Simulation summary

Task: estimate the DFT (r2SCAN) result for TaNbSnC in R-3m.
Answer: computed VBM–CBM gap 0.00 eV

Task: estimate the DFT (r2SCAN) result for Ti2WB6 in P6/mmm.
Answer: computed VBM–CBM gap 0.00 eV